DFT results

When Ca1 In5 Li1 [P4/mmm] is calculated with AM05, the energy of formation is -0.25 eV per atom.

When InGa4As5 [R3m] is calculated with PET-MAD-S 1.6+D3(BJ) (machine-learned potential), the energy of formation is -0.41 eV per atom.

When MgThN2 [Pmmn] is calculated with PET-OMat-S+D3(BJ) (machine-learned potential), the energy of formation is -1.36 eV per atom.

When Hg1 In1 P1 Se1 [R3m] is calculated with GGA-PBEsol, the energy of formation is -0.22 eV per atom.

We ran PET-OMAD-S (machine-learned potential) on Ag3Te2 [P-3m1] and found that its energy of formation is 0.03 eV per atom.

When LaNi2Ge [R-3m] is calculated with GGA-PBEsol, the energy of formation is -0.58 eV per atom.

When Ge2 S4 Sb1 Sc1 Se1 [Cm] is calculated with DFT-LDA, the energy of formation is -0.75 eV per atom.

We ran GGA-PBEsol on Cu2 Ge4 Mo1 V1 [P4mm] and found that its energy of formation is -0.13 eV per atom.